Calculated properties

Crystal, Symmetry, Case, Theory, Result
Zr₅BN₄, I4/m, "Ti atom occupying a Zr lattice site (TiZr) (next to 1 B and 5 N), 1 in 15", r2SCAN, lattice parameter a 7.327 Å; lattice parameter c 4.614 Å; mean dopant-site bond length (CN = 6) 2.266 Å; relative change in volume per atom -1.250 %
CaV2O6, C2/m, "Te substituting for V, 16.7% Te", PBEsol, net magnetic moment of the simulation cell (spin only) 0.999 μ_B; largest local spin magnetic moment μ_spin 0.149 μ_B
RhIr₆Mo, P6̄m2, "neutral interstitial B (Bᵢ), 24-atom cell, from the pure elements", r2SCAN, E_form 1.50 eV
Hg₆SeTe₅, P2, "Cl atom occupying a Te lattice site (ClTe) (site 1 of 3), 1 in 10", MVS, computed width of the largest electronic gap close to EF 0.894 eV; computed energy of the lowest unoccupied state relative to the highest occupied state 0.000 eV